{"compound": "reaction Ru(acac)2(CO)* → Ru(acac)(CO)* + acac* on Ru/Si-terminated CsCl-type RuSi(110)", "system": "acac: acetylacetonate", "method": "optB88-vdW//rev-vdW-DF2", "remark": "this method puts whole depositions too far uphill", "reaction energy relative to isolated adsorbed species, without coadsorbate interactions [eV]": -0.29}
{"compound": "added Pd atom in a-TiN", "system": "initially placed in the largest voids and relaxed, averaged over sites", "method": "DFT-r2SCAN", "remark": "this method missed its lab check; a learned potential made the glass; the glass settled further at some sites; single hops understate the barrier to diffusion", "activation energy of the lowest-barrier elementary jump [eV]": 2.14, "insertion energy at the transition state of the easiest hop, with respect to bulk Pd [eV]": 2.25}
{"compound": "the gas-phase reaction YCp3(NCMe) → YCp3 + MeCN", "system": "NCMe: acetonitrile", "method": "a collision-limit estimate on CCSD(T)//PBE0-D3(BJ)", "remark": "not checked against measurements", "log10(k∞,max/s⁻¹) at 200 °C": 10.2, "log10(k∞,max/s⁻¹) at 300 °C": 11.5, "log10(k∞,max/s⁻¹) at 400 °C": 12.4}
{"compound": "polar orthorhombic (Pca21) Hf0.5Zr0.5O2 with Si on 3.12% of the cation sites", "system": "stress-free, one quasi-random Zr16Hf15SiO64 cell", "method": "r²SCAN+rVV10", "remark": "not checked against measurements", "average high-frequency dielectric constant ε∞": 4.87}
{"compound": "a single Ru adatom on Cu(111) with In in a quarter of its top layer", "method": "transition-state theory on RPBE with r²SCAN+rVV10's prefactor", "remark": "not checked against measurements; functionals disagree on its spin; the added element's arrangement is assumed; the prefactor is assumed, and may be tenfold off", "adatom-surface atom exchange rate per path at 25 °C [s⁻¹]": 1.0, "adatom-surface atom exchange rate per path at 100 °C [s⁻¹]": 320, "adatom-surface atom exchange rate per path at 250 °C [s⁻¹]": 220000, "adatom-surface atom exchange rate per path at 400 °C [s⁻¹]": 8.1e+06}
{"compound": "gaseous YH2(OH)", "system": "name: dihydrido(hydroxo)yttrium", "method": "binary-encounter-Bethe (BEB) theory on Hartree-Fock orbitals with an ωB97M-V threshold", "remark": "not checked against measurements; Hartree-Fock's electronic state may differ from DFT's", "maximum of the total ionization cross section σ_ion(E) for electron collisions [Å²]": 7.49, "electron kinetic energy at the ionisation cross-section peak (E_peak) [eV]": 67}
{"compound": "monoclinic zirconium(IV) oxide", "system": "complex of an interstitial H atom and an Al-for-Zr substitution, charge 0, C1 symmetry, local vibrational mode: the 2nd highest of 2, a bend or wag of H across its bond to O", "method": "DFT-r2SCAN", "¹⁶O → ¹⁸O isotope shift of the harmonic frequency for an O atom 0.97 Å from the defect H atom [cm^-1]": -1.1}
{"compound": "unsupported w-AlN(0001) film (P6_3mc, 10 cation layers)", "system": "(2×2) surface cell, OH⁻ on the positive face and H⁺ on the negative face, 3 of each added per 33 Å²", "method": "r²SCAN+rVV10", "remark": "not checked against measurements", "mean bond length in cation plane 1 from the P+ surface [angstrom]": 1.937, "mean bond length in cation plane 2 from the P+ surface [angstrom]": 1.877, "mean bond length in cation plane 3 from the P+ surface [angstrom]": 1.890, "mean bond length in cation plane 4 from the P+ surface [angstrom]": 1.890, "mean bond length in cation plane 5 from the P+ surface [angstrom]": 1.890, "mean bond length in cation plane 6 from the P+ surface [angstrom]": 1.890}
{"compound": "one Cd atom on unsupported monolayer h-BN with a four-atom pore (one B and its three neighbours missing)", "system": "relaxed adsorbed position, 68 atoms per periodic cell of the sheet", "method": "r²SCAN+rVV10", "HOMO energy relative to the vacuum level on the atom's side [eV]": -5.21, "E_LUMO − E_vac (atom side) [eV]": -2.43}
{"compound": "free-standing (101) slab of tetragonal (P42/nmc) Hf₀.₅Zr₀.₅O₂ with 5 cation layers", "system": "(hkl) in the 3.6 × 3.6 × 5.2 Å cell setting, Hf/Zr ordered in alternate planes, in-plane εxx = εyy = -3%, no adsorbates", "method": "r²SCAN+rVV10", "remark": "not checked against measurements", "average metal–oxygen bond distance for O bonded to 3 cations at the negatively poled surface [angstrom]": 2.19, "mean QTAIM charge of O coordinated by 3 cations at the negative-polarization surface [e]": -1.34, "average metal–oxygen bond distance for O bonded to 4 cations at the negatively poled surface [angstrom]": 2.19, "mean QTAIM charge of O coordinated by 4 cations at the negative-polarization surface [e]": -1.34}
{"compound": "a-Si₂N₂O with mixed termination (1.7 NH₂ + 3.4 OH + 3.4 NH per nm²)", "system": "reaction N-H* + SiH4 → N-SiH3* + H2, 1.18 nm² surface unit cell", "method": "r²SCAN+rVV10", "remark": "one patch of a glass that a learned potential made; the slab has a lower form", "H-H separation at the saddle point (bond formed in the reaction) [angstrom]": 1.55, "dTS(Si–N) of the bond formed in the reaction [angstrom]": 1.85, "dTS(N–H) of the bond cleaved in the reaction [angstrom]": 1.07, "dTS(Si–H) of the bond cleaved in the reaction [angstrom]": 2.25, "lower bound on the saddle-point imaginary frequency [cm^-1]": 492}
{"compound": "cubic SrTiO3", "space_group": "Pm-3m", "system": "Co on Ti's site", "method": "DD-RSH-CAM", "remark": "not converged with the cell's size; less sure for a partly filled d or f shell; this method missed its lab check", "E(2-/3-) - E_VBM [eV]": 3.33, "E_CBM - E(2-/3-) [eV]": 0.94}